DFT results

formula & space group & theory & result \\
\hline
strontium iron tungstate (Sr2FeWO6) & #2 & r2SCAN+U shifted to the HSE06 gap & RI (long-wavelength limit) 2.23; ion-clamped dielectric constant 4.98; refractive index n (λ = 589 nm) 2.57; optical anisotropy Δn in the long-wavelength limit 0.055; refractive-index anisotropy at 589 nm 0.302; lowest photon energy with direct absorption coefficient α_dir ≥ 1 μm⁻¹ 2.19 eV \\
In8Te12S3 & C2/c & r2SCAN+rVV10 shifted to the HSE06 gap & RI (long-wavelength limit) 3.33; ion-clamped dielectric constant 11.1; refractive index n (λ = 589 nm) 3.67; optical anisotropy Δn in the long-wavelength limit 0.096; refractive-index anisotropy at 589 nm 2.061; lowest photon energy with direct absorption coefficient α_dir ≥ 1 μm⁻¹ 1.65 eV \\
K4Na2Fe(HF2)3F6 & #3 & r2SCAN+U shifted to the HSE06 gap & RI (long-wavelength limit) 1.40; ion-clamped dielectric constant 1.97; refractive index n (λ = 589 nm) 1.41; optical anisotropy Δn in the long-wavelength limit 0.022; refractive-index anisotropy at 589 nm 0.022; Abbe's number 81 \\
Ag3TaSe2S2 & Cmm2 & r2SCAN+rVV10 shifted to the HSE06 gap & RI (long-wavelength limit) 2.35; ion-clamped dielectric constant 5.53; refractive index n (λ = 589 nm) 2.52; optical anisotropy Δn in the long-wavelength limit 0.014; refractive-index anisotropy at 589 nm 0.023; Abbe's number 9.6 \\
KTaF6 & P42/mcm & r2SCAN shifted to the HSE06 gap & RI (long-wavelength limit) 1.45; ion-clamped dielectric constant 2.10; refractive index n (λ = 589 nm) 1.46; optical anisotropy Δn in the long-wavelength limit 0.003; refractive-index anisotropy at 589 nm 0.003; Abbe's number 72 \\
MnCr2V3(PO4)6 & #1 & r2SCAN+U shifted to the HSE06 gap & RI (long-wavelength limit) 1.98; ion-clamped dielectric constant 3.93; refractive index n (λ = 589 nm) 1.78; optical anisotropy Δn in the long-wavelength limit 0.044; refractive-index anisotropy at 589 nm 0.142; lowest photon energy with direct absorption coefficient α_dir ≥ 1 μm⁻¹ 1.60 eV \\
Ba2OsH6 & Fm-3m & r2SCAN shifted to the HSE06 gap & RI (long-wavelength limit) 2.07; ion-clamped dielectric constant 4.27; refractive index n (λ = 589 nm) 2.13; Abbe's number 21; lowest photon energy with direct absorption coefficient α_dir ≥ 1 μm⁻¹ 3.46 eV; calculated optical absorption onset relative to E_g 0.36 eV \\
CoTiF6 & #12 & r2SCAN+U shifted to the HSE06 gap & RI (long-wavelength limit) 1.59; ion-clamped dielectric constant 2.53; refractive index n (λ = 589 nm) 1.62; optical anisotropy Δn in the long-wavelength limit 0.011; refractive-index anisotropy at 589 nm 0.014; Abbe's number 26 \\